Calculated properties

According to DFT-r2SCAN, the (10-10) face of trigonal Al3Ni2 (P-3m1, No. 164) (D513 structure, 17.3 Å slab, cut between atomic planes 1.16 Å apart, with Al outermost on one side and Ni and Al on the other, reconstructed in a cell of 6.30 × 6.30 Å at 101°) has a work function (on the side cut with Al outermost) of 3.97 eV and a work function (on the side cut with Ni and Al outermost) of 4.24 eV.

According to LAK on r²SCAN geometries, an O atom (bonded to 2 Ga and 1 Zn at 1.83 to 1.93 Å) in amorphous Ga-Zn-O with Ga:Zn = 5:1 (defect-free, quenched sample 7) (remark: such values missed their lab check; a learned potential made the glass) has a quadrupole coupling C_Q of ¹⁷O of 5.34 MHz.

At the DFT-r2SCAN level, the fcc Cu Σ5(001) twist GB with H solute (1.56 solute atoms per nm²) (remark: this method missed its lab check) shows a segregation energy from its most stable site in bulk Cu (negative if bound) (most stable site) of -0.19 eV.

At the DFT-r2SCAN level, an O atom (bonded to 1 Ga and 2 Zn; 3.36 Å from the defect) at interstitial H (charge +1; as a hydroxyl; nearest metals Ga at 2.4 Å, Zn at 2.6 Å, Ga at 3.2 Å, Zn at 3.4 Å and Zn at 3.6 Å) in amorphous Ga-Zn oxide (Ga:Zn = 1:1) (remark: such values missed their lab check; a learned potential made the glass; includes a lasting rearrangement of the glass) shows a quadrupole coupling C_Q of ¹⁷O of 4.39 MHz and a field-gradient asymmetry η of 0.72.

According to RPBE on r²SCAN geometries, a substitutional Ti impurity at the Si site (Ti_Si) in cubic RuSi (Pm-3m, No. 221) (remark: not checked against measurements) has a solution energy (against bulk Ti and bulk Si) of -0.74 eV.

According to DFT-r2SCAN, a Ga atom (bonded to 4 O; 2.80 Å from the defect) at interstitial H (charge +1; as a hydroxyl; nearest metals Zn at 2.4 Å, Zn at 2.6 Å, Ga at 2.6 Å, In at 2.8 Å and Ga at 2.8 Å) in amorphous In-Ga-Zn oxide (In:Ga:Zn = 1:1:2) (remark: such values missed their lab check; a learned potential made the glass) has a quadrupole coupling C_Q of ⁷¹Ga of 9.2 MHz and a field-gradient asymmetry η of 0.33.

At the DFT-r2SCAN level, O bound to the Ta vacancy in hexagonal TaB2 (P6/mmm, No. 191) (O next to 2 B) (remark: the real crystal is probably full of vacancies, unlike this ideal one) shows a Bader charge of O of -1.65 e and a Bader volume of O of 9.7 Å³.

According to RPBE//rev-vdW-DF2, SiH3CH3* → CH3* + SiH3* on Si-terminated CoSi2(111) with 16.1 preadsorbed Si atoms/nm² (1.12 nm² cell) has a reverse activation barrier from the separately adsorbed products of 2.55 eV, an energy of the transition state relative to the gas-phase reactant of 1.90 eV and an energy of the transition state less that on the clean surface, both relative to the gas of -0.20 eV.

At the ωB97M-V/SMD//B3LYP-D4 level, the cleavage of the Ge–O bond by aqueous OH⁻ in the Ge(OGeH3)2(OH)-OGeH3 cluster model of GeO2 (3 further explicit waters, etchant at 1 mol/L, associative path) (remark: this method missed its lab check; the change with temperature is unreliable) shows a Gibbs energy barrier at 80 °C (largest rise from the reactants or any minimum reached first) of 49.0 kJ/mol and a log10 of the Eyring rate per bond in s⁻¹ (80 °C, 1 mol/L of etchant) of 5.6.

At the LAK on r²SCAN geometries level, an O atom (bonded to 2 Ga and 2 Zn; 3.07 Å from the defect) at an O vacancy (charge 0; the missing O was bonded to 2 Ga and 2 Zn; nearest metals Ga at 1.5 Å, Zn at 1.6 Å, Zn at 2.3 Å, Ga at 2.7 Å and Ga at 3.5 Å) in a-InGaZnO (In:Ga:Zn = 1:3:6) (remark: such values missed their lab check; a learned potential made the glass) shows a quadrupole coupling C_Q of ¹⁷O of -1.85 MHz.

At the PBEsol ΔSCF on r²SCAN+rVV10 geometries level, a Si atom (bonded to 2 Cl, and to N and Ti of the surface) of intact adsorbed SiCl2 on clean TiN(100) (coverage 0.86 per nm²) (remark: not checked against measurements) shows a core-level Si 2p3/2 binding-energy shift (relative to Si bonded to 2 Cl in gaseous SiCl2, after adding the adsorbate-free surface's work function) of -5.17 eV.

According to DFT-r2SCAN, the Mg–Cl complex (Mg_Cu–Cl_O) in cuprite Cu2O (in its lowest form at each charge) (remark: the supercell may bias an open shell's anisotropy; not checked against measurements) has a slope of the formation energy with tensile biaxial strain in the (001) plane (charge -1, Fermi level at the valence band top, minimum over orientations) of -81 meV/%, a slope of the formation energy with tensile biaxial strain in the (001) plane (charge -1, Fermi level at the valence band top, maximum over orientations) of 100 meV/%, a slope of the formation energy with tensile strain under uniaxial stress along [110] (charge -1, Fermi level at the valence band top, minimum over orientations) of -17 meV/% and a slope of the formation energy with tensile strain under uniaxial stress along [110] (charge -1, Fermi level at the valence band top, maximum over orientations) of 32 meV/%.

At the B3LYP-D4/C-PCM level, H3PO4-assisted hydrolysis of the Ge–Ge bond in the germanium cluster model GeH2(OH)-GeH3 in aqueous solution (3 further explicit waters, etchant at 1 mol/L, direct path with no adduct) (remark: this method missed its lab check; ωB97M-V's barriers for Ge and SiGe are far above those from measured etch rates) shows a Gibbs energy rise at 25 °C (between the two points that set ωB97M-V's barrier) of 153.3 kJ/mol.

At the rev-vdW-DF2 level, Al(CH3)2Cl on Al3Sc(111) (Al/Sc termination) precovered by N,N′-dimethylacetamidinate at 2.5 per nm² (2.03 nm² cell, Me-amd: N,N'-dimethylacetamidinate) shows a net Bader charge on the adsorbate of -0.47 e, a work function change on adsorption of 0.51 eV and a highest harmonic wavenumber of the adsorbate of 3011 cm-1.

At the B3LYP-D4/C-PCM level, the second transition state (TS2) for breaking the Si-N bond of the Si3N4 model cluster Si(OH)3-NHSi(OH)3 with H2PO4⁻(aq) (3 further explicit waters, etchant at 1 mol/L, associative path; at this point: Si-N breaks) shows a Si-N distance (bond to the leaving group) of 2.563 Å and a magnitude of the imaginary frequency of 108 cm-1.

At the DFT-r2SCAN level, a substitutional Sn impurity at the As site (Sn_As) in InAs (charge +1, 2 unpaired electrons) (remark: rough, as its electronic state depends on the k-points; the host's gap nearly or wholly closes in this functional; sensitive to a small gap between the defect's levels) shows a stretching force constant between Sn and In (the nearest In) of 6.7 eV/Å² and a stretching force constant between Sn and In (the 2nd to 4th nearest In) of 3.8 eV/Å².

At the HSE06//r²SCAN+rVV10 level, the removal of one surface atom as H2O(g) on initially clean α-MoO3(010) surface after adsorption of 1.5 HBr molecules per nm² (1.29 nm² cell) (remark: not checked against measurements; an upper bound; the slab may be too thin) shows a removal energy (at the easiest site found, with any ligands taken from the surface) of 1.12 eV.

According to LAK on r²SCAN geometries, an In atom (neighbours O at 2.04, 2.13, 2.13, 2.16 and 2.24 Å; H at 2.14 Å; nearest metal In at 3.05 Å; 2.14 Å from the defect) at an O vacancy holding one H (charge 0; as H on metal; the missing O was bonded to 3 In and 1 Ga; nearest metals Ga at 1.7 Å, In at 2.2 Å, In at 2.7 Å, In at 2.8 Å and Ga at 3.5 Å) in amorphous In-Ga-O with In:Ga = 1:1 (remark: not checked against measurements; a learned potential made the glass; the isotropic part lacks core polarization; this form is never the stable one in HSE06) has an isotropic ¹¹⁵In hyperfine coupling of 92.0 MHz, a principal ¹¹⁵In hyperfine value (smallest in size) of 85.0 MHz, a principal ¹¹⁵In hyperfine value (middle in size) of 85.0 MHz and a principal ¹¹⁵In hyperfine value (largest in size) of 106 MHz.

According to LAK on r²SCAN geometries, an O atom (bonded to 2 Ga and 1 Zn; 2.78 Å from the defect) at an O vacancy holding one H (charge +1; as H on metal; the missing O was bonded to 2 Ga and 2 Zn; nearest metals Ga at 1.7 Å, Ga at 2.2 Å, Zn at 2.5 Å, Zn at 2.5 Å and Zn at 2.9 Å) in amorphous Ga-Zn-O with Ga:Zn = 2:1 (remark: such values missed their lab check; a learned potential made the glass) has a quadrupole coupling C_Q of ¹⁷O of 6.04 MHz.

At the r²SCAN on r²SCAN+rVV10 geometries level, a Cl atom (in Cl4Mo; bonded to Mo, and to Ir of the surface; Cl-Mo 2.50 Å, Cl-surface Ir 2.40 Å; one of 2 alike) of reacted MoCl5 (split into Cl4Mo (on Ir and O) and Cl (on Ir)) on O-covered Ir(111) (0.25 ML, fcc sites, 2×2) (coverage 0.98 per nm²) (remark: other products may be lower) shows a Bader charge of Cl (ground state) of -0.41 e, a Bader charge of Cl (with the core hole, counting its charge) of 0.03 e, an adsorbate's gain of Bader electrons with the core hole (which overstates the charge transfer) of 0.72 and a range of the initial-state Cl 2p3/2 shifts over the like atoms (highest less lowest) of 0.41 eV.

According to DFT-HSE06, the vacancy–O complex (Va_B–O_N) in cubic BN (F-43m, No. 216) (charge +1, spin 3/2, about C3v symmetry, nucleus: N with 4 B at 1.56 to 1.57 Å, 2.41 Å from the atom with the most spin, mean of 6 alike) (remark: a state with opposed spins is lower; not HSE06's ground state) has a net p spin on the atom (in its PAW sphere) of 0.040 electrons.

At the optB88-vdW//rev-vdW-DF2 level, the dissociation of adsorbed BHBr2 into adsorbed BBr2 and H on Mo(111) (remark: not checked against measurements) shows a reaction energy (each species adsorbed separately) of 0.43 eV.

According to RPBE at r²SCAN's lattice, Fe on Ga's site next to Si on Ga's site in wurtzite GaN (P63mc) (charge 0, C1 symmetry) has a mean distance from Si to 4 N neighbours (for the defect's Si) of 1.776 Å.

At the rev-vdW-DF2//r²SCAN+rVV10 level, the reaction CH3* + H* → CH4(g) (recombinative desorption) at neighbouring atoms of two dimers in one row (Ge-CH3 and Ge-H) on clean Ge(001)-(2×1) apart from the reaction site (2.56 nm² cell) (remark: not checked against measurements) shows a reaction energy (to the separated products) of 0.33 eV, a reaction energy (to the adsorbed products, before desorption) of 0.31 eV and a desorption energy of the gaseous product of 0.02 eV.

According to r²SCAN with HSE06 band edges, a substitutional Mn impurity at the Si site (Mn_Si) in orthorhombic Si2CN4 (Aea2, No. 41) (with chemical potentials relative to the elements of -1.38 eV for Mn and -2.98 eV for Si) (remark: the host itself is unstable; the chemical potentials are unsure; not checked against measurements) has a formation energy with Fermi level at valence band top (charge +1) of 0.86 eV, a formation energy with Fermi level at valence band top (charge 0) of 2.05 eV, a formation energy with Fermi level at valence band top (charge -1) of 4.27 eV, a formation energy with Fermi level at valence band top (charge -2) of 7.66 eV and a formation energy with Fermi level in mid gap of 1.39 eV.

According to r²SCAN ΔSCF, a Zn atom (with a share of the trapped electrons; neighbours O at 1.95, 1.98 and 2.05 Å; nearest metal In at 2.64 Å; 1.61 Å from the defect) at an O vacancy (charge 0; the missing O was bonded to 3 In and 1 Zn; nearest metals Zn at 1.6 Å, In at 2.0 Å, In at 2.0 Å, In at 2.9 Å and In at 3.1 Å) in amorphous In-Zn-O with In:Zn = 1:1 (remark: not checked against measurements; a learned potential made the glass) has a core-level Zn 2p binding-energy shift (relative to its element's mean in the defect-free film) of 0.34 eV.

According to DFT-HSE06, the vacancy–Sr complex (Va_O–Sr_La) in hexagonal La2O3 (P-3m1, No. 164) (charge 0, spin 1/2, on the O site with 6 La at a mean 2.73 Å, about Cs symmetry, nucleus: La with 6 O at 2.30 to 2.76 Å, 3.93 Å from the atom with the most spin, mean of 2 alike) has a net spin on the atom (in its Voronoi cell) of 0.129 electrons, a net s spin on the atom (in its PAW sphere) of 0.003 electrons, a net p spin on the atom (in its PAW sphere) of 0.009 electrons, a net d spin on the atom (in its PAW sphere) of 0.015 electrons and a net f spin on the atom (in its PAW sphere) of 0.005 electrons.

According to DFT-HSE06, a substitutional Nb impurity at the Ga site (Nb_Ga) in GaP (in its lowest form at each charge) (remark: not checked against measurements) has an isotropic principal value of the elastic dipole (positive if it expands the crystal) (charge 0) of 4.1 eV.

According to LAK ΔSCF on r²SCAN geometries, an added O atom (bonded to 3 W at 2.06 to 2.17 Å and 1 Al at 2.17 Å; 1.4 Å outside the electrode's outer plane) at interstitial O (1.4 Å outside the electrode's outer plane) in a stack of W(110)/amorphous Al2O3/W(110) with an excess of 6.2 O atoms nm⁻² (remark: atoms' shifts narrowly missed their lab check; one small model of the interface; the stack has a lower, rebuilt form; the oxide's binding energies are probably too high) has a core-level O 1s binding energy (from the Fermi level, calibrated to one measured line) of 530.62 eV.

According to r²SCAN+rVV10 with PBEsol's Born charges and ε∞, perovskite-phase BaZrO3 with 1 gallium and 1 niobium co-substituted for zirconium in every 8 formula units (lowest arrangement found, stress-free, space group C2/m, pseudocubic axes a ≤ b ≤ c, single domain at 0 K and fixed strain) (remark: this method missed its lab check; its symmetry isn't settled; its force constants are noisier than usual) has a lowest principal static permittivity of 54.1, a middle principal static permittivity of 54.6 and a highest principal static permittivity of 66.9.

At the transition-state theory on r²SCAN+rVV10 level, the reaction W-O + NH3 → W-NH2 + H-O of one molecule with one W-O bond in amorphous-phase WO3 (at one 1.83 Å bond picked for a low product, with the attacked W bonded to 6 O, and the leaving O to 2 W at an angle of 112° to the bond) (remark: not checked against measurements; a learned potential made the glass; other bonds change too; its cells are open ones, with large voids; the search is unsure in glasses with a metal; the attacked bond doesn't fully break; no tunnelling or back reaction) shows a log10 of the rate constant in s⁻¹ (once the molecule is beside the bond, 400 °C) of 2.7, a log10 of the rate per bond in s⁻¹ (in equilibrium with the gas at 1 bar, 400 °C) of 2.7, a log10 of the rate constant in s⁻¹ (once the molecule is beside the bond, 900 °C) of 6.9 and a log10 of the rate per bond in s⁻¹ (in equilibrium with the gas at 1 bar, 900 °C) of 5.8.

At the RPBE//rev-vdW-DF2 level, the reaction Al(dmap)Cl* → Al(dmap)* + Cl* on Al/Cu-terminated η2-CuAl(001) (axes b < c < a) (dmap: 1-dimethylamino-2-propoxide) (remark: the saddle has no imaginary mode on a rigid slab) shows an activation barrier from the adsorbed reactant of 0.47 eV.